{"compound": "K5Fe8Te10", "space_group": "I4/m, No. 87", "method": "r²SCAN", "B_0 [GPa]": 27}
{"compound": "CoZn", "space_group": "C2221, No. 20", "method": "r²SCAN", "B_0 [GPa]": 146}
{"compound": "CuAlGe2P4", "space_group": "I-4", "method": "r²SCAN", "B_0 [GPa]": 92}
{"compound": "LaRhS3", "space_group": "Pnma, No. 62", "method": "r2SCAN+rVV10", "B_0 [GPa]": 104}